formula; functional; remark; shortest bond from adsorbate Sc to surface Si [Å]; shortest bond from adsorbate Sc to surface Sc [Å]; shortest bond from adsorbate C to surface Sc [Å]; shortest bond from adsorbate H to surface Sc [Å]; longest Sc-C bond length within the adsorbate [Å]; longest C-C bond length within the adsorbate [Å]
Sc(cyclo[CCHCHCHCH])Cp adsorbed on Sc/Si-terminated ScSi(010) (axes c < a < b); rev-vdW-DF2; the program warned about an electronic state; 2.80; 3.43; 2.32; 2.23; 2.52; 1.47